formula & space group & case & theory & remark & result \\
\hline
HgPb$_{2}$SnS$_{4}$ & P2/m, no. 10 & - & r2SCAN & - & mean atomic volume 24.6 Å3/atom \\
CsLuS2 & R-3m & - & PET-OMat-S (machine-learned potential) & - & VRH shear modulus G 25.83 GPa; aggregate Young's modulus Y (VRH) 64.67 GPa; Poisson's ratio ν$_{H}$ in the Hill approximation 0.252; polycrystalline longitudinal sound velocity 3.766 km s⁻¹; polycrystalline transverse sound velocity 2.170 km s⁻¹; Debye temperature from elastic constants 235.8 K \\
Ba$_{2}$Mg$_{4}$PbSb$_{3}$ & P$\bar{4}$m2, no. 115 & - & PW91 & doubtful: it includes the strain energy of another functional's geometry & alloy formation enthalpy from the P4/nmm parent compounds BaMg$_{2}$Pb$_{2}$ and BaMg$_{2}$Sb$_{2}$ 8.091 meV per atom \\
W$_{2}$MoS$_{3}$Se$_{3}$ & Cm, no. 8 & - & PET-OMAD-S+D3(BJ) (machine-learned potential) & - & formation energy per atom -0.82 eV/atom \\
Co3Pt2Ni3 & P4mm & - & MACE-MPA-0 (machine-learned potential) & - & elastic stiffness constant C$_{44}$ 134.3 GPa; Poisson's ratio ν$_{H}$ in the Hill approximation 0.285 \\
Ag$_{3}$In$_{2}$BiO$_{6}$ & C2/m, no. 12 & - & PBE+U & - & theoretical widest band gap in the vicinity of the Fermi level 1.887 eV; theoretical HOMO-LUMO gap 1.887 eV \\
Sn$_{3}$GeSSe$_{7}$ & Pm, no. 6 & freestanding sheet, 2-layer stack & LDA & - & directionally averaged hole effective mass (harmonic mean) 0.302 mₑ \\
hexagonal La$_{2}$O$_{2}$S(11$\bar{2}$0) slab & - & thickness t = 6.0 Å & HSE06@PBE & - & theoretical energy band gap 3.38 eV \\
ZrSeS2 & Pm & sheet, 1 layer & r²SCAN+D3(BJ) & - & cleavage energy E$_{cl}$ 0.34 J m⁻² \\
BiSbTe3 & R3m & sheet, 2 layers & HSE06 & - & theoretical minimum direct band gap 0.733 eV \\
zinc-blende InP & F$\bar{4}$3m, no. 216 & neutral phosphorus on the indium site, 32-atom supercell, P-rich conditions & PBE+D3(BJ) & doubtful: it includes the strain energy of another functional's geometry & defect formation enthalpy ΔH$_{f}$ 1.83 eV \\
RhNiAl$_{2}$(110) slab & P4/mmm, no. 123 & thickness t = 8.4 Å & PBEsol & doubtful: it includes the strain energy of another functional's geometry & surface energy 1.88 J m⁻² \\